We ran r²SCAN on Cr3SiTe3 (space group #8) and found that its ΔEf is 0.07 eV per atom.